First-principles data

spin-polarised G0W0@r2SCAN+U (with r2SCAN+U's spin-orbit coupling added) run on ordered Ba0.5Sr0.5CuO2 [P4/mmm], start: r²SCAN+U finished: energy of the lowest empty d state above the CBM (G0W0 on r2SCAN+U, with SOC) = 0.47 eV